DFT results

We ran HSE06@PBE on Cs3LiBr4 [Pm-3m] and found that its theoretical energy band gap is 4.6 eV.
When Ti2VRh [P4/mmm] is calculated with DFT-r2SCAN, the lowest zone-center optical phonon frequency (negative if imaginary) is 162.1 cm⁻¹.
We ran rev-vdW-DF2 on AgBO2 [C2/m] and found that its hole conductivity effective mass (directional harmonic mean) is 1.969 m_0.
When CuAuIn4 [P4/mmm] is calculated with DFT-HSE06, the ΔEf is -0.2 eV per atom.
When SrCuZnGa2 [I-4m2] is calculated with DFT-HSE06, the volume per atom is 20 Å3/atom.
When Ag2Al2S3Te [C2] is calculated with r2SCAN+D4 (remark: doubtful: it includes the strain energy of another functional's geometry), the ΔEf is -0.8 eV per atom.
When MnRh2Al3 [P4/mmm] (+1.5% biaxial strain in the (001) plane, other dimensions held) is calculated with revTPSS, the theoretical energy band gap is 0.0 eV.
We ran optB88-vdW on HfZrTiSSe5 [P1] and found that its ΔH_mix relative to Hf2ZrSSe5 (Cm) and ZrTi2SSe5 (Cm) is 6.048 meV/atom.
When Ca3Mg2Cu2As4 [P-3m1] is calculated with PET-OMAD-S (machine-learned potential), the volume per atom is 21 Å3/atom.
When hcp Co (+4.5% shear strain between [1-100] and [0001]) is calculated with DFT-HSE06 (remark: doubtful: it relaxed to a cell whose proportions differ from the given one's by over 8%), the total magnetic moment per atom is 1.9 μ_B/atom. In experiments on unstrained Co (P63/mmc), the saturation moment per atom is 1.72 μB (extrapolated to 0 K).
We ran DFT-HSE06 on Co2AlSi [P4/mmm] (remark: without LO-TO splitting) and found that its top zone-centre optical mode is 392 cm⁻¹.
When ZrTaNb2 [Fm-3m] is calculated with TM, the volume per atom is 19 Å3/atom.
When AuInSn [Pmn21] is calculated with DFT-r2SCAN, the theoretical energy band gap is 0.0 eV.
When B3AlN3As [Amm2] (at 1.5 GPa) is calculated with DFT-r2SCAN, the lowest zone-center optical phonon frequency (negative if imaginary) is -191.1 cm⁻¹.
When Sr4Cd4SiGe3 [I4mm] is calculated with SevenNet-0 (machine-learned potential), the bulk modulus B0 is 44 GPa.
When MoCuAl4 [I4/mmm] is calculated with DFT (LDA), the volume per atom is 17 Å3/atom.
We ran r2SCAN+D3(BJ) on CsRbHfCl2I4 [Cm] (remark: doubtful) and found that its hole conductivity effective mass (directional harmonic mean) is 1.316 m_0.
We ran optB86b-vdW on Pb2GeSi2 [R-3m] (remark: doubtful: it includes the strain energy of another functional's geometry) and found that its ΔEf is 0.3 eV per atom.
We ran MS-PBEl on Cu2ZnSnSe3S [Cm] (remark: doubtful: it includes the strain energy of another functional's geometry) and found that its ΔEf is -0.3 eV per atom.
When Nb4Ta3Mo2 [P-3m1] is calculated with PET-OMAD-S (machine-learned potential), the Hill shear modulus is 37.46 GPa, the modulus of elasticity (Hill average) is 105.0 GPa, the second-order elastic constant C11 is 223.4 GPa, the second-order elastic constant C12 is 151.8 GPa, the second-order elastic constant C13 is 155.9 GPa and the second-order elastic constant C33 is 227.5 GPa.
We ran DFT-r2SCAN on Ba2SrB2O6 [R-3m] and found that its volume per atom is 15 Å3/atom.
When ScIn3S6 [R3] is calculated with DFT-PBEsol (remark: without LO-TO splitting), the top zone-centre optical mode is 333 cm⁻¹.
When TiPSe [Immm] is calculated with PET-OMat-S (machine-learned potential), the volume per atom is 17 Å3/atom.
We ran rVV10 on Sn4S5Se3 [P3m1] and found that its ΔEf is -0.4 eV per atom.
When RuRh3 [Cmmm] is calculated with DFT-r2SCAN, the volume per atom is 14 Å3/atom.
We ran DFT-r2SCAN on Ba8Sb3P [Amm2] (remark: doubtful) and found that its electronic density of states near the Fermi level (within about 0.4 eV) is 0.497 states/eV per atom.
We ran PET-MAD-S 1.6 (machine-learned potential) on Sn2PbSi5 [P-42m] and found that its lowest zone-center optical phonon frequency (negative if imaginary) is 57.21 cm⁻¹.
When BiNbO4 [Cmc21] (+1% biaxial strain in the (001) plane) is calculated with AM05, the theoretical energy band gap is 2.2 eV. In experiments on unstrained BiNbO4 (phase not stated), the band gap is 2.6 eV.
When Heusler NbNi2Ga is calculated with MS-B86bl, the volume per atom is 13 Å3/atom.
We ran DFT-HSE06 on Ti5Pb [Cmmm] and found that its electronic density of states near the Fermi level (within about 0.2 eV) is 0.665 states/eV per atom.
We ran DFT-PBEsol on Zr4SiSn [I422] and found that its intrinsic resistivity at 300 K is 26 uOhm cm.
We ran HSE06+D3(BJ) on HfZr2S2Se2Te2 [Cm] (+1.2% biaxial strain in the (001) plane) and found that its theoretical energy band gap is 0.0 eV.